Computed values

compound, space group, system, method, result
Li2RaSiSe4, "I-42m, no. 121", at the lattice parameters of Li2RaGeSe4, sX-LDA, computed direct band gap 2.493 eV
C7H4Cl2O, "P21, no. 4", (001)-plane biaxial strain: +1.5%, r2SCAN+D3(BJ), electron effective mass 3.37 m_0
N-diniobium pentoxide, -, -, mTASK, hole effective mass (harmonic mean over directions) 8.857 m_0
CrGa2, P6/mmm, -, r²SCAN, ΔHf 0.08 eV atom⁻¹